Computed values

We ran r²SCAN on ZnGaBi in F4̄3m and found that its density of states at the Fermi level is 0.050 per eV per atom.
We ran r2SCAN+rVV10 shifted to the HSE06 gap on C₈H₁₁FeO₅ in P2₁/m and found that its 589 nm refractive index along an indicatrix axis inclined at 51° to a is 1.64, its RI at 589 nm (34° from the c axis) is 1.65 and its b-axis refractive index at 589 nm is 1.79.
When Y₅RuPt₂ in Pbam is calculated with r²SCAN, the volume per atom is 24.4 Å³ per atom.
When Sr2AlO3F in P4/nmm is calculated with r²SCAN, the effective mass of electrons in the (001) plane is 0.51 m₀ and the electron mass parallel to the c-axis is 0.82 m₀.
When Sc₄TiAs₅ in I4/m is calculated with r²SCAN, the bulk modulus K is 98 GPa.
We ran r²SCAN on Ca2SmTaO6 in Pc and found that its hole eff. mass (16° from ab-plane normal) is 5.2 m₀, its mh* along b is 6.7 m₀ and its effective mass of holes at 16° to the a-axis is 11 m₀.
When Rb₂LiAlAs₂ in Ibam is calculated with HSE, the computed band-gap energy is 2.13 eV.
We ran r²SCAN on Tb₂Co₂I in P6₃/mmc (remark: 4f moments left out) and found that its logarithmic volume derivative of the magnetic moment is 0.42 and its bulk modulus (K) is 59.4 GPa.
We ran r2SCAN+rVV10 on Y₄SnTe₃ in I4/mmm and found that its ħω_p (intraband, unscreened) is 4.15 eV, its minimum principal-axis bare plasma energy ħω_p,min is 3.78 eV, its lowest volume plasmon energy Ep is 15.80 eV, its solar-weighted absorptance of an optically thick sample is 59 %, its VLT (10 nm film) is 45 % and its hyperbolic bandwidth is 0.00 eV.
When Y3ZnN in Cmcm is calculated with r²SCAN, the Vzz(Zn) is 5.03 ×10²¹ V/m², the asymmetry parameter of the electric field gradient at Zn is 0.34, the absolute value of the nuclear quadrupole coupling constant of zinc is 14.8 MHz, the highest-frequency Zn NQR line is 4.35 MHz, the Vzz(N) is 0.54 ×10²¹ V/m² and the asymmetry parameter of the electric field gradient at N is 0.46.
When Ca₂Bi₁₀O₁₇ in P1 is calculated with r2SCAN + spin-orbit coupling, the r²SCAN bandgap including SOC is 2.63 eV.
When C2H4Ba2F2O6S2 in P21/c is calculated with r2SCAN+rVV10, the VB1–VB2 splitting is 0.00 eV.
We ran r²SCAN on LaNb₆Sn₆ in Immm and found that its interband contribution to ε2 at 3 eV is 16 and its interband contribution to ε2 at 5 eV is 13.
When La₂Ce₃AcN₆ in C2/m is calculated with r²SCAN, the n(Ce 4f) per atom summed over filled states is 1.0, the DOS-weighted average of E − EF over occupied Ce 4f states is -1.06 eV, the n(Ac 6d) per atom summed over filled states is 1.4, the DOS-weighted average of E − EF over occupied Ac 6d states is -2.40 eV, the n(Ac 5f) per atom summed over filled states is 0.3 and the DOS-weighted average of E − EF over occupied Ac 5f states is -2.54 eV.
We ran r²SCAN on ScAl₂Ge in I4/mmm and found that its dNN(Al–Al) is 2.74 Å and its Sc–Ge nearest-neighbor distance is 2.74 Å.
We ran r²SCAN on La6InSn in P4/mmm and found that its interband contribution to ε2 at 0.5 eV is 49, its interband contribution to ε2 at 0.75 eV is 47, its interband contribution to ε2 at 1 eV is 44, its interband contribution to ε2 at 1.25 eV is 43, its interband contribution to ε2 at 1.5 eV is 34 and its interband contribution to ε2 at 2 eV is 20.